When a neutral Mo vacancy (site 3 of 3) in NbMo3As4 in Pm (under -1% of biaxial strain in the (001) plane (on the ordered crystal's own axes), 32-atom cell) is calculated with PBEsol, the average outward displacement of the defect's nearest neighbors is -0.052 Å and the maximum host-atom displacement is 0.209 Å.
We ran PBE+D3(BJ) on ordered InSe0.5S0.5 in R3m, No. 160 and found that its directionally averaged hole effective mass (harmonic mean) is 0.172 m_0.
When CsCl-type MgY is calculated with LDA, the calculated energy gap is 0.00 eV.
We ran WC+SOC on the LiAg2(0001) surface in P-3m1, No. 164 (13.7 Å thick film) and found that its mean density of states in a window of roughly ±0.2 eV centred on EF is 0.294 states/eV per atom.